Computed values

| Crystal | Symmetry | Method | Hydrostatic bulk modulus [GPa] |
|---|---|---|---|
| Sc2Cr2C3 | No. 12 | r2SCAN meta-GGA | 170 |
| VPd2Pt8 | No. 12 | r2SCAN meta-GGA | 241 |
| CeRu3Si2 | No. 191 | r2SCAN meta-GGA | 181 |
| W3Fe3N | No. 227 | r2SCAN meta-GGA | 238 |
| Ti4CuC2S | No. 187 | r2SCAN meta-GGA | 161 |
| V6WAl | No. 38 | r2SCAN meta-GGA | 189 |
| TaPd5Al2 | No. 139 | r2SCAN meta-GGA | 197 |
| La7PBr12 | No. 148 | r2SCAN+rVV10 | 19.4 |
| Pb3Ho2Sn3S12 | No. 26 | r2SCAN meta-GGA | 55.7 |
| VW2MoCr | No. 11 | r2SCAN meta-GGA | 239 |
| Ca7In3O2 | No. 65 | r2SCAN meta-GGA | 50.2 |
| KScF4 | C2/m | r2SCAN meta-GGA | 32.7 |